[PBEsol] Ga4NAs2P in R3m (remark: without LO-TO splitting): ω_max(Γ) = 568 cm⁻¹
[HSE06] RuN2 in Pnnm, +3% uniaxial strain along [001]: density of states within about 0.2 eV of the Fermi energy = 0.210 states/eV per atom, energy relative to the unstrained structure = 7.861 meV atom⁻¹, longitudinal stress in uniaxial tension (+) or compression (−) = 10.27 GPa
[PBEsol] YLiSe2 in P-3m1 (remark: without LO-TO splitting): ω_max(Γ) = 340 cm⁻¹
[r²SCAN] Pb3CdS2Se2 in R3m: volume = 26.3 Å³ per atom
[PBEsol] CaLaS2 in R-3m: directionally averaged resistivity–mean free path product = 18.59 10⁻¹⁶ Ω m², ρλ figure of merit for basal-plane transport = 17.44 10⁻¹⁶ Ω m², (ρλ)_c = 21.40 10⁻¹⁶ Ω m², Poisson's ratio (Hill) = 0.260, longitudinal wave speed cL in a polycrystal = 5.458 km/s, transverse elastic wave velocity in the polycrystal = 3.106 km/s
[PBEsol] CaPdAg4 in F-43m: direction-averaged ωp = 5.193 eV, directionally averaged resistivity–mean free path product = 15.37 10⁻¹⁶ Ω m², Poisson's ratio (Hill) = 0.333, longitudinal wave speed cL in a polycrystal = 4.075 km/s, transverse elastic wave velocity in the polycrystal = 2.038 km/s, Debye temperature derived from elastic moduli = 256.9 K
[PBEsol] BaBO3 in P1: theoretical energy gap = 3.71 eV
[rVV10] ZrSn2S3Se3 in P3m1, uniaxial [11-20] strain of +0.75%: volume = 25.1 Å³ per atom
[LDA] BCl in P4_2/nmc, 1.5 GPa: lowest zone-center optical phonon frequency (negative if imaginary) = -40.87 cm⁻¹
[DD-RSH-CAM] CuInGeS4 in I-4, biaxially strained by +1% in the (100) plane: theoretical direct band gap = 2.913 eV
[HSE06] CsLi2Bi in Pmmn: volume = 33.6 Å³ per atom
[r²SCAN] HfV3P2 in I4mm, biaxially strained by +0.75% in the (110) plane: lowest zone-center optical phonon frequency (negative if imaginary) = 116.2 cm⁻¹
[r²SCAN] Al3P2Sb in P3m1, uniaxial [11-20] strain of -1.6% (remark: without LO-TO splitting): ω_max(Γ) = 443 cm⁻¹
[MS-PBEl] Hf2PdTe3Se3 in R3: theoretical energy gap = 0.25 eV
[HSE06] La2Co2Al in Immm: Debye temperature derived from elastic moduli = 207.5 K
[PBEsol] TaMoW2 in Fm-3m (remark: without LO-TO splitting): ω_max(Γ) = 226 cm⁻¹